Simulation summary

DFT (r2SCAN) run on Ta5AlSi2 (I4/mcm) finished: states at the Fermi level per eV per atom of its element (Ta 5d) = 0.28, states at the Fermi level per eV per atom of its element (Al 3p) = 0.034, states at the Fermi level per eV per atom of its element (Si 3p) = 0.049
DFT (r2SCAN) run on Rb8Tl11 intermetallic (R-3c) finished: electrons per atom (filled shells, Rb 4p) = 6.0, band centre from the Fermi level (filled shells, Rb 4p) = -13.35 eV, electrons per atom (filled shells, Tl 6s) = 1.5, band centre from the Fermi level (filled shells, Tl 6s) = -6.23 eV, electrons per atom (filled shells, Tl 6p) = 1.9, band centre from the Fermi level (filled shells, Tl 6p) = -2.29 eV